DFT results

Compound & Space group & System & Theory & Remark & Result \\
\hline
tBuOH adsorbed on hydroxylated anatase TiO2(001), with 4.7 terminal OH per nm² & - & associative (non-dissociative) adsorption at 0.78 nm⁻² & ωB97M-V//r²SCAN+rVV10 & not checked against measurements; the real surface's reconstruction is left out & adsorption energy, defined as E(adsorbate/surface) − E(surface) − E(free adsorbate) -0.81 eV \\
an adlayer of EtCp on Al/Ni-terminated NiAl(110) & - & 1.64 nm² cell & r²SCAN+rVV10//rev-vdW-DF2 & not checked against measurements & average formation energy per adsorbate at a coverage of 0.6 nm⁻², relative to gas-phase CH4 and H2 7.14 eV; average formation energy per adsorbate at a coverage of 1.2 nm⁻², relative to gas-phase CH4 and H2 7.20 eV; average formation energy per adsorbate at a coverage of 1.8 nm⁻², relative to gas-phase CH4 and H2 7.31 eV; average formation energy per adsorbate at a coverage of 2.4 nm⁻², relative to gas-phase CH4 and H2 7.36 eV; average formation energy per adsorbate at a coverage of 4.3 nm⁻², relative to gas-phase CH4 and H2 7.63 eV \\
amorphous indium gallium zinc oxide with an atomic ratio of In:Ga:Zn = 1:3:6 & - & Zn atom (bonded to 4 O; 2.79 Å from the defect) at interstitial H (charge -1; as H on metal; nearest metals Zn at 1.6 Å, Ga at 2.4 Å, Zn at 2.8 Å, Zn at 2.9 Å and Zn at 3.0 Å) & r2SCAN meta-GGA & not checked against measurements; a learned potential made the glass; usually not the lowest form at this charge; without the cell's charged background, about 0.2 eV higher per unit of positive charge; with the core hole its sign may differ & initial-state chemical shift of the Zn 1s binding energy from its mean in the defect-free film -0.32 eV; initial-state Zn 1s core-level binding energy shift relative to the same atom in the defect-free structure 0.00 eV \\
an isolated pair of neutral Lu and Hf atoms & - & lowest electronic state found, head-on collision, by centre-of-mass energy & scalar-relativistic ωB97M-V & not checked against measurements; lacks spin-orbit coupling, which matters here & r_min at 1 eV 2.105 angstrom; r_min at 3 eV 1.963 angstrom; r_min at 10 eV 1.709 angstrom; r_min at 30 eV 1.465 angstrom; r_min at 100 eV 1.195 angstrom \\
a-Ta75Si25 & - & non-spin-polarized & r2SCAN meta-GGA & a learned potential made the glass & mean QTAIM (Bader) charge of Si -1.31 e; mean QTAIM (Bader) charge of Ta 0.44 e \\
(101) surface of α-cristobalite SiO2 with 4.9 fluorine atoms per square nanometer & - & etch step (*O)SiF3 + CF2(g) → SiF3-CF2-*O (CF2 inserting into the Si-O back bond; once the site has reacted with 2 HF), 1.63 nm² surface cell & r²SCAN+rVV10 & charges from the smooth valence density & Bader effective charge of the reacting Si atom at the reaction's saddle point 3.25 e; Bader effective charge of the reacting O atom at the reaction's saddle point -1.44 e; Bader effective charge of the reacting C atom at the reaction's saddle point 1.18 e \\
InP & - & Ga replacing P, net spin moment: 3 μB for charge +1, 2 μB for charge 0 & HISS & the same atoms are lower as another defect; the spin is unsure; such values missed their lab check & photoluminescence linewidth at 0 K for recombination of a conduction-band electron with the defect in charge state +1 0.19 eV; spectral width of the emission at T = 0 K (h⁺ capture, initial q = 0) 0.16 eV \\
amorphous InGaZnO4 (cooled at 270 K/ps) & - & O atom (bonded to 2 In and 2 Ga; 2.64 Å from the defect) at an O vacancy (charge 0; the missing O was bonded to 2 In and 1 Ga; nearest metals In at 1.7 Å, In at 2.1 Å, Ga at 2.4 Å, Ga at 3.1 Å and Ga at 3.4 Å) & LAK on r²SCAN geometries & such values missed their lab check; a learned potential made the glass; the structure isn't a minimum in HSE06 & ¹⁷O quadrupolar coupling constant C_Q -2.35 MHz \\
Rh & Fm-3m & substrate-free layer, 0.67 nm thick, parallel to the (110) plane, 5 atomic layers thick, top surface covered by an ordered oxygen overlayer at 9.8 atoms nm⁻² & r2SCAN meta-GGA & magnetic here, unlike the bulk, perhaps spuriously; functionals differ widely on its moments & largest atomic moment, m_max 0.28 μ_B; min. on-site moment μ_min (negative if antiparallel to μ_max) 0.02 μ_B; signed sum of atomic magnetic moments in the 6-atom cell 1.00 μ_B \\
bcc W(110) / 3 atomic planes of Ta-terminated rock-salt TaN(111) / fcc Cu(111) junction & - & stack listed bottom to top, 10:9:12 surface unit cells, maximum strain 4.1%, twist between close-packed rows of successive crystals 0° then 29° & PBEsol + spin-orbit coupling + Landauer transport & the same calculation in r2SCAN missed its lab check on sharp joins of pure metals; an idealized interface & resistance-area product 2.78 fΩ m²; average reflection probability R for electrons incident from the lower W side 66.7 %; electron reflection coefficient R (mean), top Cu side incidence 76.8 %; conductance per area from the Landauer formula 0.2577 ×10¹⁵ S/m² \\
a-Si:H with 10 at.% H (H12Si108 model) & - & one NH3 molecule, site of lowest insertion energy in one supercell, nearest atom of the unperturbed glass 2.37 Å from its center, tightest contact N–Si 2.13 Å, thermal motion neglected & r²SCAN+rVV10 & a learned potential made the glass & total Bader charge of the molecule -0.06 e; internuclear distance of the longest bond in the molecule 1.028 angstrom; largest shift in position of a host atom 0.18 angstrom; glass strain energy 0.16 eV \\
sellaite (F2Mg) & - & N replacing F & r²SCAN with HSE06 band edges & the host's gap may be too narrow & (+/0) thermodynamic transition level above the valence band edge 2.42 eV; (+/0) thermodynamic transition level below the conduction band edge 7.05 eV; (0/−) thermodynamic transition level above the valence band edge 6.19 eV; (0/−) thermodynamic transition level below the conduction band edge 3.28 eV; (−/2−) thermodynamic transition level above the valence band edge 8.41 eV; (−/2−) thermodynamic transition level below the conduction band edge 1.06 eV \\